Computed values

| Compound | Case | Functional | Remark | r_max(Si–H), adsorbate-internal bonds [Å] | Adsorbate Si–Si bond length [Å] |
|---|---|---|---|---|---|
| Si3H8 adsorbed on Si-terminated MnP-type RhSi(011) (axes b < a < c) precovered with 4.4 PF3 per nm² | 1.58 nm² cell | rev-vdW-DF2 | it may split as it lands | 1.50 | 2.35 |